PET-MAD-S 1.6 (machine-learned potential) gives tetragonal TiV3 (P4/nmm) (remark: without LO-TO splitting) a highest optical phonon frequency at Γ of 234 1/cm.
rVV10 gives monoclinic ordered InTeBr0.5I0.5 (Cm) a lowest zone-center optical phonon frequency (negative if imaginary) of 22.27 1/cm.
DFT (r2SCAN) gives Zr2MoAu (Fm-3m) an electronic density of states near the Fermi level (within about 0.2 eV) of 0.765 states/eV per atom and a mean Fermi speed of 4.342 10⁵ m/s.
DFT (PBEsol) predicts that orthorhombic ordered In0.2Al0.8P (Imm2) has a polycrystalline longitudinal sound velocity of 6.890 km s⁻¹, a speed of sound (shear waves, polycrystal) of 3.813 km s⁻¹ and a Debye temperature from elastic constants of 456.0 K.
hybrid DFT (HSE06) gives orthorhombic Ti3WPd2 (Cmmm) (at p = 3 GPa) an atomic volume of 15.3 Å^3/atom.
AM05 predicts that Ta2MnVPt4 (Cmmm) (remark: doubtful: it includes the strain energy of another functional's geometry) has a formation enthalpy of -0.58 eV atom⁻¹.
hybrid DFT (HSE06) gives ZrIr2Ni (P4/mmm) (remark: without LO-TO splitting) a highest optical phonon frequency at Γ of 232 1/cm.
DFT (r2SCAN) gives orthorhombic Ta2HfW3 (Cmmm) a resistivity ρ at 300 K of 15.9 μΩ cm.
MACE-MPA-0 (machine-learned potential) predicts that trigonal CaRu2O6 (P-31m) has a single-crystal elastic constant C44 of 23.16 GPa, a polycrystalline Poisson's ratio ν (Hill average) of 0.308, a polycrystalline longitudinal sound velocity of 4.785 km s⁻¹, a speed of sound (shear waves, polycrystal) of 2.522 km s⁻¹ and a Debye temperature from elastic constants of 354.6 K.
SevenNet-0 (machine-learned potential) gives rhombohedral Cs2K2ZnP2 (R-3m) a formation enthalpy of -0.38 eV atom⁻¹.
DFT (r2SCAN) predicts that Sn4Ge (I4/m) has an atomic volume of 25.2 Å^3/atom.
DFT (PBEsol) gives triclinic Al2Ti4O11 (P-1) (remark: doubtful: it includes the strain energy of another functional's geometry) a formation enthalpy of -2.95 eV atom⁻¹.